Q: What does optB86b-vdW give for HfV2C2 (#166)?
A: The density of states within about 0.2 eV of the Fermi level is 0.446 states/eV per atom.